{"formula": "otherwise Cl-terminated Si(001)-(2×1)", "case": "reaction H2O(g) → OH* + H* (dissociative adsorption) at the two atoms of one dimer (bare Si and bare Si), 2.36 nm² cell", "xc": "transition-state theory on HSE06-D3(BJ)//r2SCAN+rVV10 with a CCSD(T) cluster correction", "remark": "r2SCAN+rVV10 missed its lab check on barriers", "log10 of the rate of crossing the barrier in s⁻¹ (from the gas at 1 Torr, per free site, 800 °C)": 4.8, "log10 of the rate of crossing the barrier in s⁻¹ (from the gas at 1 Torr, per free site, 1000 °C)": 4.5, "log10 of the rate constant of crossing the barrier in s⁻¹ (from the adsorbed state, 400 °C)": 9.5, "log10 of the rate constant of crossing the barrier in s⁻¹ (from the adsorbed state, 600 °C)": 10.3, "log10 of the rate constant of crossing the barrier in s⁻¹ (from the adsorbed state, 800 °C)": 10.8, "log10 of the rate constant of crossing the barrier in s⁻¹ (from the adsorbed state, 1000 °C)": 11.2}